Simulation summary

When the gas-phase dissociation GaMe(AsH3) → Ga(AsH3) + CH3 is calculated with ωB97M-V//ωB97X-D3(BJ) (remark: not checked against measurements), the BDE(0 K) is 2.66 eV.
We ran r2SCAN on polar orthorhombic (Pca21) Hf0.5Zr0.5O2 with Al on 6.25% of the cation sites and compensating vacancies on 1.56% of the O sites ((111) thin film under 0% epitaxial strain, equal biaxial, one Hf15Zr15Al2O63 SQS supercell, single-domain, Cartesian 1 along the longest lattice vector of the polar cell, 3 along +P with fluorite as the zero of polarization) (remark: not checked against measurements) and found that its stiffness matrix element C11 is 306 GPa, its stiffness matrix element C22 is 388 GPa, its stiffness matrix element C33 is 396 GPa, its stiffness matrix element C23 is 132 GPa, its stiffness matrix element C13 is 92 GPa and its stiffness matrix element C12 is 120 GPa.